Computed values

According to PBEsol, a Rh-on-Ir substitution (next to 12 Ir) in CuIr3 (No. 123) (with 8.33% rhodium) has a DOS within ~0.4 eV of EF of 0.848 states/eV per atom.
According to r2SCAN, PdIrSi2 (No. 26) has a cell volume per atom of 14.5 Å³/atom.